Computed values

According to PET-OMat-S (machine-learned potential), Ga4MgO8Zn [F-43m] has a shear sound speed (polycrystalline) of 3.752 km/s and an elastic Debye temperature θ_D of 563.7 K.
At the DFT-PBEsol level, InNi4Sn7 [Amm2] shows a shear sound speed (polycrystalline) of 2.336 km/s and an elastic Debye temperature θ_D of 294.4 K.